Formula; Case; Theory; Remark; Result
step Al(CH3)F* → Al(CH3)* + F* on Al(CH3)-precovered RhAl(110) (Al/Rh termination, 6.9 Al(CH3) nm⁻²); slab area 1.01 × 10⁻¹⁴ cm² per cell; harmonic transition-state theory on r²SCAN+rVV10//rev-vdW-DF2; "the same calculation in rev-vdW-DF2 missed its lab check on clean surfaces' barriers; the layer rearranges into a higher form than its reference, and a lower one may exist; an adsorbed state may be short-lived; the saddle has no imaginary mode on a rigid slab; the surface itself rearranges"; "log10(k_f/s⁻¹) at 200 °C -5.7; log10(k_f/s⁻¹) at 300 °C -2.4; log10(k_f/s⁻¹) at 400 °C 0.0"
CH3CH(CH3)NC(CH2)NC(CH2)CH3(ads) → CH3C(CH2)NC(CH2)NC(CH3)CH3(ads) + H(ads) on Al/Cu-terminated η2-CuAl(001) in the b < c < a axis setting; -; harmonic transition-state theory on r²SCAN+rVV10//rev-vdW-DF2; the same calculation in rev-vdW-DF2 missed its lab check on barriers; "log10(k_f/s⁻¹) at 200 °C 0.2; log10(k_f/s⁻¹) at 300 °C 2.5; log10(k_f/s⁻¹) at 400 °C 4.1; log10 of the reverse rate constant in s⁻¹ at 300 °C, per site at unit coverages 7.9"
reaction MoO2(acac)2* → MoO2(CH3C(O)CHC(CH2)O)(acac)* + H* on Mo(321) precovered with 7.8 H per nm²; 1.67 nm² cell, acac: acetylacetonate; harmonic transition-state theory on r²SCAN+rVV10//rev-vdW-DF2; "the same calculation in rev-vdW-DF2 missed its lab check on clean surfaces' barriers; the barrier may be far too high, as the path may not begin at the reactant's lowest pose; may be too fast, as any rise to the separated fragments isn't counted; further bonds break past the saddle"; "log10(k_f/s⁻¹) at 200 °C 4.3; log10(k_f/s⁻¹) at 300 °C 5.9; log10(k_f/s⁻¹) at 400 °C 6.9; log10 of the reactive sticking coefficient at 300 °C, neglecting site blocking by the layer 0.0"
reaction Rh(acac)3* → Rh(acac)2* + acac* on Rh(111) precovered with 0.6 acac per nm²; 1.57 nm² cell, acac: acetylacetonate; harmonic transition-state theory on optB88-vdW//rev-vdW-DF2; "the same calculation in rev-vdW-DF2 missed its lab check on clean surfaces' barriers; an earlier saddle may be higher; may be too fast, as any rise to the separated fragments isn't counted"; "log10(k_f/s⁻¹) at 200 °C -3.3; log10(k_f/s⁻¹) at 300 °C -0.3; log10(k_f/s⁻¹) at 400 °C 1.8"
reaction Ru(tmm)(CO)3* → Ru(tmm)(CO)2* + CO* on Al-terminated RuAl(100) precovered with 1.9 tmm per nm²; 1.61 nm² cell, tmm: trimethylenemethane; harmonic transition-state theory on RPBE//rev-vdW-DF2; "may be too fast, as any rise to the separated fragments isn't counted; the reactant is unbound in this method, so this means little"; "log10(k_f/s⁻¹) at 200 °C 10.1; log10(k_f/s⁻¹) at 300 °C 10.6; log10(k_f/s⁻¹) at 400 °C 10.9"
the reaction cyclo[CH(O)CH2CH2CHCHCH2CH2CH]* → cod* + O* on Pt(111); cod: 1,5-cyclooctadiene; harmonic transition-state theory on optB88-vdW//rev-vdW-DF2; the same calculation in rev-vdW-DF2 missed its lab check on barriers; "log10(k_f/s⁻¹) at 200 °C 2.8; log10(k_f/s⁻¹) at 300 °C 4.7; log10(k_f/s⁻¹) at 400 °C 6.0; log10 of the reverse rate constant in s⁻¹ at 300 °C, per site at unit coverages 2.3"
dissociation of adsorbed AlH(CH3)2 into adsorbed AlH(CH3) and CH3 on the Al-terminated θ-CuAl2(001) surface bearing 2.2 hfac per nm²; 1.83 nm² cell, hfac: hexafluoroacetylacetonate; harmonic transition-state theory on RPBE//rev-vdW-DF2; "the layer rearranges into a lower form than its reference; counts from the reactant's rearranged layer; the search may have missed a lower arrangement of the layer"; "log10(k_f/s⁻¹) at 200 °C 8.5; log10(k_f/s⁻¹) at 300 °C 9.2; log10(k_f/s⁻¹) at 400 °C 9.8"
reaction Si3H8* → SiH3SiH2* + SiH3* on Si-terminated PtSi(011) (axes b < a < c) precovered with 5.1 F per nm²; slab area 1.58 × 10⁻¹⁴ cm² per cell; harmonic transition-state theory on optB88-vdW//rev-vdW-DF2; "the same calculation in rev-vdW-DF2 missed its lab check on clean surfaces' barriers; it may split as it lands; the barrier may be too high, as the path starts above the reactants' lowest state; the surface itself rearranges; the layer rearranges into a higher form than its reference, and a lower one may exist"; "log10(k_f/s⁻¹) at 200 °C -22.0; log10(k_f/s⁻¹) at 300 °C -15.8; log10(k_f/s⁻¹) at 400 °C -11.5"